[r2SCAN+rVV10//rev-vdW-DF2] reaction Mo(CH2CHCH2)Cp(CO)2* → MoCp(CO)2* + CH2CHCH2* on Mo(321) precovered with 10.8 NH per nm², 1.67 nm² surface supercell (remark: the same calculation in rev-vdW-DF2 missed its lab check on clean surfaces' barriers; an adsorbed state may be short-lived; it may split as it lands; only an estimate, as no saddle converged): intrinsic activation energy of the surface step, from the adsorbed reactant = 1.25 eV
[rev-vdW-DF2] amorphous InGaZnO4 with 6.9 OH per nm², band of the O-H stretch of weakly hydrogen-bonded OH bonded to two Zn (one mode per cell) at the reacting site after the step O-H* + MoO2Cl2 → O-MoO2Cl* + HCl, 1.2 nm² cell (remark: not checked against measurements; one small patch, and a learned potential made the glass; the product may have lower forms): infrared band strength per cell for out-of-plane polarisation = 52 km/mol